Computed values

When monoclinic ordered In$_{0.5}$Ga$_{0.5}$P (space group Cm) is calculated with PBE+D3 (remark: doubtful: it includes the strain energy of another functional's geometry), the ΔH$_{f}$ is -0.37 eV atom⁻¹. When monoclinic Al$_{5}$InP$_{6}$ (space group Cm) is calculated with DFT-PBE, the theoretical direct gap E$_{g}$,dir is 1.789 eV. We ran DFT-PBEsol on a (110) slab of CsCl-type cobalt aluminide (12.1 Å thin film) and found that its electronic density of states near the Fermi level (within about 0.2 eV) is 0.545 states/eV per atom. When a (11$\bar{2}$0) slab of rhombohedral HgCdSTe (space group R3m) (8.7 Å thin film) is calculated with PET-MAD-S 1.6+D3(BJ) (machine-learned potential), the E$_{surf}$ is 0.32 J m-2. When hexagonal Pt$_{2}$BiSn (space group P$\bar{6}$m2) is calculated with AM05, the atomic volume is 21.2 Å³/atom. We ran DFT-PBEsol on tetragonal In$_{2}$GeMoS$_{8}$ (space group I$\bar{4}$m2) and found that its atomic volume is 37.3 Å³/atom. We ran DFT-PBE on tetragonal Al$_{4}$Sb$_{2}$AsP (space group P$\bar{4}$2m) (remark: doubtful) and found that its static relative permittivity is 12.8. When tetragonal Na$_{4}$Li$_{2}$MnCl$_{8}$ (space group I4/mmm) is calculated with DFT-PBE, the Γ-point frequency of the computational cell's topmost phonon branch is 256.4 cm⁻¹ and the maximum local spin moment is 4.374 μ_B. We ran PBE+D3 on a (110) slab of zinc-blende cadmium oxide (10.9 Å thin film) and found that its E$_{surf}$ is 1.10 J m-2. Experimentally, CdO (Fm-3m) has a mean surface energy of 0.5 J/m² (rough surface enthalpy from heat of dissolution of powder, heat of solution calorimetry). We ran DFT-PBE on a neutral Ga monovacancy (V$_\text{Ga}$) (site 3 of 3) in trigonal ordered Ga$_{0.5}$Al$_{0.5}$N (space group P3m1) (calculated in a cell of 48 atoms) and found that its average nearest-neighbor outward relaxation at the defect site is 0.195 Å and its largest displacement magnitude among host-lattice atoms is 0.278 Å. We ran HSE03 on a (0001) film of MgTiO3 (about 9 Å thick) and found that its E$_{vac}$ − E$_{CBM}$ is 1.93 eV. We ran MS2 on a (0001) slab of hcp aluminum (9.4 Å thin film) (remark: doubtful) and found that its electronic density of states near the Fermi level (within about 0.2 eV) is 0.499 states/eV per atom. When an isolated sheet of 2H-lead(II) iodide (space group P$\bar{3}$m1) (number of layers: 4) is calculated with RPBE, the E$_{vac}$ − E$_{CBM}$ is 3.65 eV. When monoclinic Sc$_{2}$TiSiO$_{7}$ (space group Cm) is calculated with DFT-PBEsol, the theoretical E$_{g}$ is 4.13 eV. When the (10-10) surface of wurtzite ZnSe (space group P63mc) (10.3 Å film) is calculated with WC, the E$_{vac}$ − E$_{CBM}$ is 3.97 eV. In the lab, ZnSe (F-43m) shows an electron affinity of 4.09 eV (approximate value). We ran DFT (LDA) on the (101) surface plane of CeFe2Si2 (space group I4/mmm, tetragonal) (10.9 Å film) (remark: doubtful) and found that its work function is 5.04 eV. We ran DFT-r2SCAN on a (010) slab of orthorhombic TiTaAl$_{4}$ (space group Amm2) (3.9 Å thin film) and found that its work function is 4.18 eV. We ran PET-OMat-S (machine-learned potential) on Ni2GeSi (space group P21/m) and found that its atomic volume is 12.9 Å³/atom. When La substituting for Th (La$_\text{Th}$) in orthorhombic BaThBr$_{6}$ (space group Pmma) (1-in-4 replacement) is calculated with r²SCAN+D3(BJ), the ΔE$_{sub}$ is 1.16 eV. We ran WC on a (111) slab of cubic AuSn$_{2}$ (space group Fm$\bar{3}$m) (3.9 Å thin film) (remark: doubtful: it includes the strain energy of another functional's geometry) and found that its E$_{surf}$ is 0.44 J m-2. When SnPbSi4Ge6 (space group Pm) is calculated with DFT-r2SCAN, the atomic volume is 23.9 Å³/atom. We ran WC on a (111) film of CoSi2 (about 12 Å thick) and found that its electronic density of states near the Fermi level (within about 0.2 eV) is 0.535 states/eV per atom. We ran r²SCAN+rVV10 on a neutral W monovacancy (V$_\text{W}$) in hexagonal WMoS$_{2}$Te$_{2}$ (space group P$\bar{6}$m2) (supercell size: 24 atoms, reference: pure elements) (remark: doubtful: it includes the strain energy of another functional's geometry) and found that its formation energy E$_{f}$ is 5.59 eV. When an isolated sheet of hexagonal gallium(II) sulfide (GaS) (space group P$\bar{6}$m2) (number of layers: 2) is calculated with HSE06@PBE, the theoretical direct gap E$_{g}$,dir is 3.113 eV. Measurements on bulk GaS (phase not stated) find a smallest direct gap of 3.05 eV (single crystal, 77 K). When an isolated sheet of rhombohedral GeCr$_{2}$SiTe$_{6}$ (space group R3) (1-layer slab) is calculated with PBE+D3(BJ), the E$_{vac}$ − E$_{CBM}$ is 4.52 eV. We ran DFT-PBEsol on rhombohedral K$_{4}$CdP$_{2}$ (space group R$\bar{3}$m) and found that its compression modulus is 18 GPa. We ran DFT-PBE on a (100) slab of orthorhombic PtNiGeSi (space group Pmn2$_{1}$) (10.7 Å thin film) and found that its density of states at the Fermi energy is 0.324 states/eV per atom. When N substituting for O (site 4 of 8) in Ta3NbO10 (space group Cm) (10% N) is calculated with DFT-PBE, the cell spin magnetic moment is 1 μ_B. When monoclinic cadmium metastannate (CdSnO$_{3}$) (space group C2/m) is calculated with DFT-PBEsol, the atomic volume is 13.6 Å³/atom. When the (11-20) surface of InAlAsSb (space group P3m1) (13.0 Å film) is calculated with HSEsol, the valence band maximum below the vacuum level is 5.32 eV. When Sc3Al2N5 (space group Immm) is calculated with DFT-PBE, the theoretical direct gap E$_{g}$,dir is 1.032 eV. We ran DFT-HSE06 on a (11$\bar{2}$0) slab of rhombohedral LiAgCl$_{2}$ (space group R3m) (6.0 Å thin film) and found that its theoretical direct gap E$_{g}$,dir is 4.464 eV.